First-principles data

DFT (r2SCAN) predicts that orthorhombic Bi₂O₃ (Pnma, orthorhombic) has a crystal density of 10.10 g/cc, an energy above the convex hull of competing phases of 110 meV atom⁻¹ and an E_coh of 3.79 eV atom⁻¹. In the lab, Bi2O3 (P21/c) shows a cohesive energy of 1735.6 kJ/mol, or 3.5977 eV per atom (298 K, standard enthalpy of atomisation). In the lab, Bi2O3 (bismite, P21/c) shows a density of 9 g/cm³.
DFT (r2SCAN) gives monoclinic Ba₂GaSe₃ (C2, monoclinic) a crystal density of 5.02 g/cc, an energy above the convex hull of competing phases of 133 meV atom⁻¹, an E_coh of 4.11 eV atom⁻¹ and a density of states at the Fermi energy of 0.04 per eV per atom.
DFT (r2SCAN) gives Ba3RuO5 (P4/mmm) a crystal density of 6.57 g/cc, an energy above the convex hull of competing phases of 0 meV atom⁻¹, an E_coh of 5.36 eV atom⁻¹ and a density of states at the Fermi energy of 0.19 per eV per atom.
DFT (r2SCAN) predicts that monoclinic GdSc₃O₆ (P2₁/m, monoclinic) has a crystal density of 5.53 g/cc, an energy above the convex hull of competing phases of 41 meV atom⁻¹ and an E_coh of 7.10 eV atom⁻¹.
DFT (r2SCAN) predicts that monoclinic InZr₂TiN₅ (Cm, monoclinic) has a crystal density of 5.26 g/cc, an energy above the convex hull of competing phases of 88 meV atom⁻¹, an E_coh of 6.02 eV atom⁻¹ and a density of states at the Fermi energy of 0.15 per eV per atom.
DFT (r2SCAN) predicts that monoclinic La₃CuO₅ (P2₁/m, monoclinic) has a crystal density of 6.11 g/cc, an energy above the convex hull of competing phases of 34 meV atom⁻¹ and an E_coh of 6.45 eV atom⁻¹.
DFT (r2SCAN) gives cubic W₃Ge (Pm3̄n, cubic) (no spin) a crystal density of 16.95 g/cc, an E_coh of 6.77 eV atom⁻¹ and a density of states at the Fermi energy of 0.406 per eV per atom.
DFT (r2SCAN) predicts that trigonal BaWCu₂ (P3̄m1, trigonal) has a crystal density of 7.81 g/cc, an energy above the convex hull of competing phases of 63 meV atom⁻¹, an E_coh of 4.41 eV atom⁻¹ and a density of states at the Fermi energy of 0.49 per eV per atom.
DFT (r2SCAN) gives monoclinic YZnGaO₄ (C2, monoclinic) a crystal density of 5.60 g/cc, an energy above the convex hull of competing phases of 41 meV atom⁻¹ and an E_coh of 5.42 eV atom⁻¹.
r2SCAN+rVV10 gives monoclinic CuGa₂RhS₅ (P2₁/m, monoclinic) a crystal density of 4.56 g/cc, an energy above the convex hull of competing phases of 10 meV atom⁻¹ and an E_coh of 4.20 eV atom⁻¹.
DFT (r2SCAN) predicts that monoclinic Ba₃Sb₂P₄ (P2₁, monoclinic) has a crystal density of 4.61 g/cc, an energy above the convex hull of competing phases of 68 meV atom⁻¹ and an E_coh of 3.65 eV atom⁻¹.
r2SCAN+rVV10 predicts that LiAlHO (P63/mmc) has a crystal density of 2.37 g/cc, an energy above the convex hull of competing phases of 244 meV atom⁻¹ and an E_coh of 4.05 eV atom⁻¹.